## GeAsTe2 in P4/mmm
r²SCAN+rVV10 results
D_calc: 6.53 g cm⁻³
energy relative to the most stable decomposition products: 109 meV per atom
crystal binding energy relative to isolated atoms: 2.96 eV/atom
density of states at the Fermi level: 0.48 per eV per atom

## orthorhombic Cd2CuCa in #63
r2SCAN meta-GGA results
D_calc: 6.40 g cm⁻³
energy relative to the most stable decomposition products: 22 meV per atom
crystal binding energy relative to isolated atoms: 2.29 eV/atom
density of states at the Fermi level: 0.40 per eV per atom

## orthorhombic ordered Mg0.75Cd0.25S in #31
r2SCAN meta-GGA results
D_calc: 2.79 g cm⁻³
energy relative to the most stable decomposition products: 17 meV per atom
crystal binding energy relative to isolated atoms: 3.70 eV/atom

## hexagonal Sn3Ti5 in #193
r2SCAN meta-GGA results
D_calc: 6.51 g cm⁻³
energy relative to the most stable decomposition products: -1 meV per atom
crystal binding energy relative to isolated atoms: 4.54 eV/atom
density of states at the Fermi level: 0.67 per eV per atom

## InHf3N2 in P-6m2
r2SCAN meta-GGA results
D_calc: 12.55 g cm⁻³
energy relative to the most stable decomposition products: 70 meV per atom
crystal binding energy relative to isolated atoms: 6.56 eV/atom
density of states at the Fermi level: 0.48 per eV per atom

## hexagonal Zn3Ni2Sc3 in #189
r2SCAN meta-GGA results
D_calc: 5.65 g cm⁻³
energy relative to the most stable decomposition products: 45 meV per atom
crystal binding energy relative to isolated atoms: 3.64 eV/atom
density of states at the Fermi level: 0.64 per eV per atom

## Sc2SiSe in I41/amd
r²SCAN+rVV10 results
D_calc: 4.02 g cm⁻³
energy relative to the most stable decomposition products: 55 meV per atom
crystal binding energy relative to isolated atoms: 5.33 eV/atom
density of states at the Fermi level: 0.16 per eV per atom

## rhombohedral MgBi6O12 in #148
r2SCAN meta-GGA results
D_calc: 8.77 g cm⁻³
energy relative to the most stable decomposition products: 139 meV per atom
crystal binding energy relative to isolated atoms: 3.82 eV/atom
density of states at the Fermi level: 0.21 per eV per atom

## HfNbP in Pnma
r2SCAN meta-GGA results
D_calc: 10.00 g cm⁻³
energy relative to the most stable decomposition products: -86 meV per atom
crystal binding energy relative to isolated atoms: 6.52 eV/atom
density of states at the Fermi level: 0.45 per eV per atom

## tetragonal Al4V2Zr in #139
r2SCAN meta-GGA results
D_calc: 4.44 g cm⁻³
energy relative to the most stable decomposition products: -35 meV per atom
density of states at the Fermi level: 0.26 per eV per atom

## trigonal GaCoMn in #164
r2SCAN meta-GGA results
D_calc: 7.99 g cm⁻³
energy relative to the most stable decomposition products: 24 meV per atom
crystal binding energy relative to isolated atoms: 3.83 eV/atom
density of states at the Fermi level: 0.51 per eV per atom

## monoclinic TaRuO4 in #12, NM calculation
r2SCAN meta-GGA results
D_calc: 8.58 g cm⁻³
crystal binding energy relative to isolated atoms: 6.39 eV/atom
density of states at the Fermi level: 0.535 per eV per atom

## K2Pd2Sn in Immm
r²SCAN+rVV10 results
D_calc: 5.07 g cm⁻³
energy relative to the most stable decomposition products: 118 meV per atom
crystal binding energy relative to isolated atoms: 3.06 eV/atom
density of states at the Fermi level: 0.50 per eV per atom

## D022 Ni3V in #139
r2SCAN meta-GGA results
D_calc: 8.68 g cm⁻³
energy relative to the most stable decomposition products: -47 meV per atom
crystal binding energy relative to isolated atoms: 4.88 eV/atom
density of states at the Fermi level: 0.55 per eV per atom

## cubic AlTi3C4 in #221
r2SCAN meta-GGA results
D_calc: 4.52 g cm⁻³
energy relative to the most stable decomposition products: 233 meV per atom
crystal binding energy relative to isolated atoms: 6.56 eV/atom
density of states at the Fermi level: 0.35 per eV per atom

## TaBeB in P-6m2
r2SCAN meta-GGA results
D_calc: 11.26 g cm⁻³
energy relative to the most stable decomposition products: -81 meV per atom
crystal binding energy relative to isolated atoms: 6.68 eV/atom
density of states at the Fermi level: 0.06 per eV per atom

## Gd3BiO3 in C2/m
r2SCAN meta-GGA results
D_calc: 8.81 g cm⁻³
energy relative to the most stable decomposition products: 8 meV per atom
crystal binding energy relative to isolated atoms: 6.23 eV/atom

## monoclinic Ru3La4 in #12
r2SCAN meta-GGA results
D_calc: 8.25 g cm⁻³
energy relative to the most stable decomposition products: 40 meV per atom
crystal binding energy relative to isolated atoms: 5.18 eV/atom
density of states at the Fermi level: 0.53 per eV per atom

## tetragonal CoNa5O2Se in #123
r²SCAN+rVV10 results
D_calc: 2.79 g cm⁻³
energy relative to the most stable decomposition products: 0 meV per atom
crystal binding energy relative to isolated atoms: 3.39 eV/atom

## alpha-samarium metaborate
HSE06 hybrid DFT results
D_calc: 4.65 g cm⁻³
energy relative to the most stable decomposition products: 27 meV per atom

## tetragonal Al16Pd3Y4 in #123
DFT (PBEsol) results
D_calc: 4.41 g cm⁻³
energy relative to the most stable decomposition products: 24 meV per atom
density of states at the Fermi level: 0.21 per eV per atom

## tetragonal InZr2Sc in #139
r²SCAN+rVV10 results
D_calc: 6.38 g cm⁻³
energy relative to the most stable decomposition products: 31 meV per atom
crystal binding energy relative to isolated atoms: 5.01 eV/atom
density of states at the Fermi level: 0.73 per eV per atom

## tetragonal Au6NdSi2 in #123
r2SCAN meta-GGA results
D_calc: 13.87 g cm⁻³
energy relative to the most stable decomposition products: 11 meV per atom
density of states at the Fermi level: 0.33 per eV per atom

## monoclinic dipotassium sulfate in #11, NM calculation
r²SCAN+rVV10 results
D_calc: 2.55 g cm⁻³
crystal binding energy relative to isolated atoms: 4.38 eV/atom
experiment: K2SO4 (arcanite, Pnma): density 2.663 g/cm³ (synthetic)

## delafossite silver aluminium oxide in #166
r2SCAN meta-GGA results
D_calc: 6.30 g cm⁻³
energy relative to the most stable decomposition products: -59 meV per atom
crystal binding energy relative to isolated atoms: 5.21 eV/atom

## tetragonal PaDyO4 in #123
HSE06 hybrid DFT results
D_calc: 9.98 g cm⁻³
energy relative to the most stable decomposition products: -153 meV per atom

## CuFe2V3O12 in P-1
r²SCAN+U results
D_calc: 3.73 g cm⁻³
energy relative to the most stable decomposition products: 31 meV per atom

## Cd2Sn2AsP3 in C2
r²SCAN+rVV10 results
D_calc: 5.06 g cm⁻³
energy relative to the most stable decomposition products: 2 meV per atom
crystal binding energy relative to isolated atoms: 3.07 eV/atom

## rhombohedral Cu6GeO8 in #166
r²SCAN+U results
D_calc: 5.16 g cm⁻³

## orthorhombic ZrCuKTe3 in #63
r2SCAN meta-GGA results
D_calc: 5.35 g cm⁻³
energy relative to the most stable decomposition products: -33 meV per atom
crystal binding energy relative to isolated atoms: 3.83 eV/atom
density of states at the Fermi level: 0.04 per eV per atom

## Sc2IrGa in Pmmm, no spin
r2SCAN meta-GGA results
D_calc: 8.29 g cm⁻³
crystal binding energy relative to isolated atoms: 5.39 eV/atom
density of states at the Fermi level: 0.416 per eV per atom

## ReNi2 in Immm
r2SCAN meta-GGA results
D_calc: 14.30 g cm⁻³
energy relative to the most stable decomposition products: 61 meV per atom
crystal binding energy relative to isolated atoms: 5.54 eV/atom
density of states at the Fermi level: 0.41 per eV per atom